MgTeO4 (space group Cmmm, No. 65)
functional: r2SCAN
electron effective mass: 0.33 m_e